Computed values

With HISS, we obtain for CNRu2W2 in No. 6 a calculated band gap of 0.00 eV.
With DFT-PBEsol, we obtain for NaPt3B in P6/mmm a calculated band gap of 0.00 eV.
Calculations on AlAs3Ga4Sb2 in No. 160 (under biaxial strain of -1.2% in the (10-10) plane) with DFT-HSE06 yield a calculated band gap of 0.41 eV.
With GW (G0W0 from HSE06), we obtain for B4NP3 in No. 44 (under biaxial strain of +1% in the (010) plane) a calculated band gap of 1.15 eV.